crystal & space group & system & theory & result \\
\hline
Ga2Se3 & R-3c & - & GGA-PBE & D(E_F) 0.015 states/eV per atom \\
gamma′-Fe3NiN & - & +1.5% uniaxial strain along [110] & BLYP & D(E_F) 0.915 states/eV per atom; electron spin polarization in an energy window around E_F -57.96 %; largest atomic spin magnetic moment 2.313 Bohr magnetons \\
RuWO5 & Amm2 & +1.5% biaxial strain in the (100) plane, other dimensions held & WC & D(E_F) 0.230 states/eV per atom \\
YHfC2 & R-3m & on the lattice of YNbC2 & LDA & D(E_F) 0.422 states/eV per atom; mean Fermi speed 6.505 10⁵ m/s \\
InGaSe3 & P63/mmc & on the lattice of InGaS3 & PBE+D3(BJ) & D(E_F) 0.029 states/eV per atom \\
antimony tetroxide & Fm-3m & - & GGA-PBEsol & D(E_F) 0.472 states/eV per atom; mean Fermi speed 3.956 10⁵ m/s; G_H 59.25 GPa; Hill-averaged Young's modulus 159.8 GPa; C11 329.5 GPa; C12 99.40 GPa \\
TiSSe & P-3m1 & on the lattice of MoSSe & PBE+D3(BJ) & D(E_F) 0.408 states/eV per atom \\
gallium phosphide & - & nanosheet, on the lattice of InP & GGA-PBE & D(E_F) 0.389 states/eV per atom \\